Calculated properties

1. Si(100)-(2×1), with one NH2 and one H on each dimer, and every NH2 on the same side of the row, reaction N-H* + ZrCp(NMe2)3 → N-Zr(C5H5)(NMe2)2* + HNMe2 (first ligand exchange), 1.18 nm² cell: rev-vdW-DF2//r2SCAN+rVV10 (remark: not checked against measurements) adsorption energy prior to reaction (negative values indicate binding) -0.70 eV, reaction energy with reactants and products at infinite separation -0.60 eV, reaction energy from isolated reactants to adsorbed products (before desorption) -0.79 eV, desorption energy of the gaseous byproduct 0.19 eV